| Compound | Space group | Functional | Energy separation between the two highest valence bands [eV] |
|---|---|---|---|
| C₁₀H₄F₂ | P2₁/c, no. 14 | r2SCAN+rVV10 | 0.00 |
| Tl₂LaTbSe₄ | P2/m, no. 10 | r2SCAN+rVV10 | 0.72 |
| Fr₃Sb | Fm3̄m, no. 225 | r2SCAN+rVV10 | 0.00 |
| Fr₂TbAgBr₆ | Fm3̄m, no. 225 | r2SCAN+rVV10 | 0.00 |
| Li₅GaGe₂O₈ | P2₁, no. 4 | r2SCAN | 0.00 |
| hexagonal gallium(II) sulfide | - | r2SCAN+rVV10 | 1.01 |
| LaZn₂PN₄ | I4̄2m, no. 121 | r2SCAN | 0.93 |
| rock-salt PbTe | Fm-3m | r2SCAN+rVV10 | 0.86 |
| LaYZr2O7 | Imma | r2SCAN | 0.00 |
| Sr₄P₂IBr | R3̄m, no. 166 | r2SCAN+rVV10 | 0.00 |
| LaF₃ (lanthanum fluoride) | Pmmn, no. 59 | r2SCAN | 0.06 |
| Cs2Te3 | Cmc21 | r2SCAN+rVV10 | 0.03 |
| Cs₂LiAlBr₆ | Fm3̄m, no. 225 | r2SCAN+rVV10 | 0.00 |
| LaMoO4Cl | P21/c | r2SCAN | 0.02 |
| Ba₄AlNbO₈ | Cmmm, no. 65 | r2SCAN | 0.00 |
| SrHfS₃ (strontium hafnium sulfide) | P2₁/m, no. 11 | r2SCAN | 0.22 |
| RbKIn₂O₂ | Cm, no. 8 | r2SCAN | 0.79 |
| Tl₂Cu₂ZrS₄ | C2/m, no. 12 | r2SCAN | 0.25 |
| C₄H₈Cl₃GaO | P2₁/m, no. 11 | r2SCAN+rVV10 | 0.00 |
| Ba4ZnTiTa2O12 | P4/mmm | r2SCAN | 0.07 |
| RbKCO₃ | C2/c, no. 15 | r2SCAN | 0.00 |
| PbBr₃ | C2/m, no. 12 | r2SCAN+rVV10 | 0.00 |
| AcIBrF | R3m, no. 160 | r2SCAN+rVV10 | 0.00 |
| Cs₂AgPmCl₆ | Fm3̄m, no. 225 | r2SCAN+rVV10 | 0.00 |